First-principles data

[r2SCAN+rVV10 shifted to the HSE06 gap] NbSeS [P6_3mc]: ordinary refractive index at 589 nm = 3.05, real part of the refractive index for E ∥ c at 589 nm = 2.47
[r2SCAN+rVV10] K2AgBaBr5 [Cmc21]: Ag–Br nearest-neighbor distance = 2.61 Å, Ba–Br nearest-neighbor distance = 3.16 Å, K–Br nearest-neighbor distance = 3.29 Å